Calculated properties

According to binary-encounter-Bethe (BEB) theory on Hartree-Fock orbitals with an ωB97M-V threshold, gaseous AlCl2(dmae) (name: dichloro(2-dimethylaminoethoxo)aluminium) (remark: not checked against measurements) has a Maxwellian EII rate coefficient at kT_e = 2 eV of 3.1e-16 m³/s, a Maxwellian EII rate coefficient at kT_e = 3 eV of 3e-15 m³/s, a Maxwellian EII rate coefficient at kT_e = 5 eV of 2.3e-14 m³/s and a Maxwellian EII rate coefficient at kT_e = 10 eV of 1.3e-13 m³/s.
At the r2SCAN+rVV10 level, the reaction O-H* + Ti(NMe2)4 → O-Ti(NMe2)3* + HNMe2 (Ti(NMe2)4 = tetrakis(dimethylamido)titanium) at a full inhibitor layer of aniline (bound by aniline + OH* → C6H6N* + H2O; 2.7 per nm²) on a-TiO2 with a surface OH coverage of 4.1 per nm² (1.46 nm² cell) (remark: one patch of a glass that a learned potential made) shows a reacting H-N distance at the transition state of 1.45 Å, a reacting Ti-O distance at the transition state of 2.48 Å, a reacting O-H distance at the transition state of 1.09 Å and a reacting Ti-N distance at the transition state of 2.06 Å.
At the transition-state theory on rev-vdW-DF2//r2SCAN+rVV10 level, dicarbonyl(cyclopentadienyl)cobalt adsorbed on a full inhibitor layer of bis(dimethylamino)dimethylsilane (bound by SiMe2(NMe2)2 → SiC6H17N2* + ½ H2; 1.9 per nm²), less one molecule per cell, on clean (0001) facet of Ru (1.57 nm² cell, gas at 10 Pa) (remark: not checked against measurements; with estimated vibrations) shows a log10 of the equilibrium fractional coverage by the intact molecule at 250 °C, ignoring reactions of 0.0.
According to RPBE//rev-vdW-DF2, SiCl3OCH3* → SiCl2OCH3* + Cl* on the Si-terminated TaSi2(10-12) surface (remark: not checked against measurements) has a reaction energy with each species adsorbed separately of -0.83 eV.